[ωB97M-V//ωB97X-D3(BJ)] gas-phase dissociative ionization e⁻ + SeMe2 → SeMe⁺ + CH3 + 2 e⁻ (remark: not checked against measurements): thermochemical onset at 0 K = 11.44 eV
[r²SCAN+rVV10] Sc-substituted AlN in the zinc blende structure, with a Sc cation site fraction of 45.8%, fully relaxed, single Al26Sc22N48 SQS: effective number of nearest neighbors of Al = 4.0, d_mean(Al), bond length = 1.918 angstrom, effective number of nearest neighbors of Sc = 4.0, d_mean(Sc), bond length = 2.078 angstrom, effective number of nearest neighbors of N = 3.8, d_mean(N), bond length = 1.975 angstrom
[transition-state theory on r²SCAN-D4//PBE0-D3(BJ)] gas-phase reaction MoOBr4 + H2 → Mo(O)HBr3 + HBr (remark: not checked against measurements): log10 of the pseudo-first-order rate coefficient (s⁻¹) at 200 °C under 100 Pa of the co-reactant = -8.5, log10 of the pseudo-first-order rate coefficient (s⁻¹) at 300 °C under 100 Pa of the co-reactant = -6.3, log10 of the pseudo-first-order rate coefficient (s⁻¹) at 400 °C under 100 Pa of the co-reactant = -4.8
[r²SCAN+rVV10] (Ba + F)-doped rutile TiO2 (16-f.u. cell, 1 Ti replaced with Ba, 2 O replaced with F), most stable configuration found, cell and ions fully relaxed, P1 symmetry, ideal rutile axes (a ≤ b) (remark: this method missed its lab check; the rutile cell is partly reconstructed; the rutile cell can't hold a distortion that may lower it; undoped rutile TiO2 comes out much too soft): ω_soft (E ∥ a) = 155 1/cm, soft phonon frequency for polarization along b = 212 1/cm, frequency of the soft mode polarized along c = 69 1/cm, Δε_soft/ε_ion along a = 0.24, b-axis soft-mode contribution normalized to the b-axis ionic dielectric constant = 0.14, fractional soft-mode contribution to ε_ion along c = 0.10
[detailed balance with unit sticking on rev-vdW-DF2] NHNH on Ru(10-11) (remark: this method missed its lab check on binding energies): base-10 logarithm of the desorption rate constant in s⁻¹ at 200 °C = -17.7, base-10 logarithm of the desorption rate constant in s⁻¹ at 300 °C = -11.6, base-10 logarithm of the desorption rate constant in s⁻¹ at 400 °C = -7.3
[rev-vdW-DF2] *CH3F → *CH3 + *F over Rh(111) (remark: this method missed its lab check; only an estimate, as no saddle converged): reaction barrier measured from the adsorbed reactant = 0.99 eV, transition-state energy relative to the gas-phase reactant = 0.75 eV
[r²SCAN+rVV10] otherwise clean Al0.25Ga0.75N(10-10), reaction CH3* + H* → CH4(g) (recombinative desorption) at two bonded surface atoms (Ga-CH3 and N-H), 1.29 nm² cell (remark: one random arrangement of the alloy): TS distance between the C and H atoms that become bonded = 1.37 angstrom, TS bond length of the Ga–C bond that is cleaved = 2.19 angstrom, TS bond length of the N–H bond that is cleaved = 1.47 angstrom, lower bound on the magnitude of the imaginary frequency at the transition state = 1502 1/cm
[HSE06] N dopant at the O site of amorphous In-Ga-O with cation ratio In:Ga = 3:1, O site originally coordinated by Ga (1.82 Å) and two In (2.23, 2.24 Å), E_F at the CBM, referenced to ½N2 and ½O2 (remark: a learned potential made the glass; not checked against measurements, and a related check on crystals missed; one site in one model): energy required to form the defect in charge state +1 = 4.87 eV, energy required to form the defect in charge state -1 = 3.93 eV
[r²SCAN+rVV10] rutile-phase TiO2 containing 1 Al and 1 V in place of Ti atoms per 16 formula units, space group Cm, lowest-energy configuration sampled, fully relaxed at zero pressure, a ≤ b in the parent rutile frame (remark: not checked against measurements; undoped rutile TiO2 comes out much too soft; includes local shifts around the defects): average Ti polar off-centering along a = 0.008 angstrom, mean polar off-centring of titanium along the b axis = 0.008 angstrom, average polar shift of Ti in the c direction = 0.024 angstrom
[ωB97M-V//r²SCAN+rVV10] a-Si3N4 surface bearing 4.3 NH2 groups and 4.3 NH groups per nm², bis(ethylcyclopentadienyl)ruthenium adsorbed on a full inhibitor layer of butanoic acid (bound by nPrCOOH + NH2* → C4H7O2* + NH3; 4.3 per nm²), less one molecule per cell,, in-plane cell area 1.16 nm² (remark: not checked against measurements; one patch of a glass that a learned potential made; the slab has a lower form): molecular adsorption energy, E(surface + molecule) − E(surface) − E(molecule) = -0.93 eV
[B2GP-PLYP-D3(BJ)//ωB97X-D3(BJ)] gaseous VCp, name: (cyclopentadienyl)vanadium (remark: this method's mean absolute error is over its lab check's limit): adiabatic ionization potential = 5.63 eV
[LC-ωPBE-D3(BJ)/SMD//B3LYP-D4 with no outer waters] Ti(OH)4(H2O)2 + NH2OH = Ti(NH2O)(OH)3(H2O) + 2 H2O (aqueous), ligand, in any protonation state: hydroxylamine (remark: not checked against measurements, and ωB97M-V/SMD's mean absolute error on binding constants is 8.1 log units): log K at 25 °C = 9.1
[ωB97M-V/C-PCM//B3LYP-D4 with no outer waters and a literature proton hydration energy] the aqueous equilibrium [ReO3(OH)(H2O)] ⇌ [ReO4]⁻ + H2O + H⁺ (remark: the same calculation in ωB97M-V/SMD missed its lab check): pKa value at 25 °C = -11.4
[r²SCAN+rVV10] monoclinic (P21/c) HfO2 with Y on 12.5% of the cation sites and compensating vacancies on 3.12% of the O sites, with the dopants filling adjacent cation planes in turn, normal to the polar phase's a axis, σ = 0, Hf28Y4O62 supercell: effective number of nearest neighbors of Y = 6.3, d_mean(Y), bond length = 2.250 angstrom, effective number of nearest neighbors of Hf = 6.5, d_mean(Hf), bond length = 2.121 angstrom, effective number of nearest neighbors of O = 3.4, d_mean(O), bond length = 2.133 angstrom
[r²SCAN+rVV10//rev-vdW-DF2] *BH2F → *BH2 + *F over Mo(110) (remark: the same calculation in rev-vdW-DF2 missed its lab check): reaction barrier measured from the adsorbed reactant = 0.64 eV, transition-state energy relative to the gas-phase reactant = -1.66 eV
[HSE06] m-phase ZrO2 (P21/c), Y dopant at 6.25% of cation sites, O vacancies at 1.56% (charge-compensating) and 1.56% (uncompensated) of O sites, fully relaxed, single Zr30Y2O62 SQS (remark: not checked against measurements): ε_r^S (static, mean) = 19.0, average ion-clamped dielectric constant ε_∞ = 4.59, lowest principal static dielectric constant at constant strain = 16.5, intermediate principal value of the clamped static dielectric tensor = 19.3, largest eigenvalue of the static dielectric tensor at fixed strain = 21.2
[r2SCAN] extra La atom in amorphous phosphosilicate with eight Si per P, +2 charge state, Fermi level at the middle of the gap, averaged over supercells using the most stable site in each (remark: not checked against measurements; the glass is a bond-switching model; an electronic state is unsure): heat of solution relative to bulk La = -1.10 eV, dissolution energy with respect to a free La atom = -5.03 eV
[HSE06 on r²SCAN geometries] amorphous InGaZnO4, O atom (bonded to 1 In, 1 Ga and 1 Zn at 1.82 to 2.11 Å), defect-free, quenched sample 1 (remark: such values missed their lab check; a learned potential made the glass): ¹⁷O quadrupolar coupling constant C_Q = 4.31 MHz
[r²SCAN+rVV10] tetragonal-phase (P4mm) PbZr0.5Ti0.5O3(001) with MoO2-terminated SrMoO3(001) top and bottom contacts shorted together, 17 cation planes thick, ending in PbO, ordered alloy, cubic perovskite SrMoO3 strained to fit the film, abrupt single-domain model (remark: not checked against measurements; carriers spilled into the film in r2SCAN+rVV10, so barriers and fields reflect a pinned band edge, not the interface): out-of-plane polarization ratio P_mid-film/P_bulk = 91 %
[transition-state theory on r²SCAN+rVV10] clean (111) facet of Cu, bis(cyclopentadienyl)cobalt adsorbed on a full inhibitor layer of acetylacetone (enol) (bound by Hacac → C5H7O2* + ½ H2; 2.7 per nm²), in-plane cell area 1.48 nm² (remark: not checked against measurements; the inhibitors move aside, over an unknown barrier; with estimated vibrations): Arrhenius activation energy for molecular desorption (250 °C) = 0.61 eV, log10 of the prefactor of molecular desorption in s⁻¹ at 250 °C = 16.5, log10 k_des (k_des in s⁻¹) for desorption of the intact molecule at 150 °C = 9.2, log10 k_des (k_des in s⁻¹) for desorption of the intact molecule at 250 °C = 10.6, log10 k_des (k_des in s⁻¹) for desorption of the intact molecule at 350 °C = 11.5
[HSE06-D3(BJ)//r²SCAN+rVV10] α-cristobalite SiO2(101) with 4.9 single silanols per nm², reaction O-H* + MoOCl4 → O-MoOCl3* + HCl (first ligand exchange), 1.63 nm² cell (remark: not checked against measurements): ΔE_ads before reaction (negative if bound) = -1.00 eV, reaction energy ΔE, separated reactants → separated products = -0.24 eV, reaction energy from separated reactants to separated products, best site found = -0.47 eV, ΔE_rxn from the separated reactants to the adsorbed products, prior to desorption = -0.90 eV, product desorption energy = 0.66 eV
[ωB97X-D3(BJ)] gaseous HOCl, name: hypochlorous acid: r(O-H) = 0.966 angstrom, r(O-Cl) = 1.678 angstrom, Cl–O–H angle = 104 °
[r²SCAN with semicore states] amorphous 1:3:2 indium-gallium-zinc oxide, 96 O atoms, pristine, quenched model 7 (remark: such values missed their lab check; a learned potential made the glass): absolute oxygen-17 quadrupolar coupling C_Q averaged over all oxygen atoms = 4.28 MHz, mean oxygen-17 quadrupolar coupling magnitude C_Q for the 70 atoms with 3 metal nearest neighbours = 4.95 MHz, mean oxygen-17 quadrupolar coupling magnitude C_Q for the 25 atoms with 4 metal nearest neighbours = 2.34 MHz
[ωB97M-V/SMD//B3LYP-D4] the aqueous cleavage of the Ge-Sn bond of GeF3-SnH3 (a cluster model of GeSn) by water, 3 further explicit waters, in pure water, associative path (remark: this method missed its lab check; the change with temperature is unreliable): maximum Gibbs energy rise from the reactants or any minimum to a later transition state at 80 °C = 182.5 kJ mol⁻¹, log10 of the Eyring rate constant per bond (s⁻¹) in pure water at 80 °C = -14.1, maximum Gibbs energy rise from the reactants or any minimum to a later transition state at 160 °C = 198.2 kJ mol⁻¹, log10 of the Eyring rate constant per bond (s⁻¹) in pure water at 160 °C = -10.9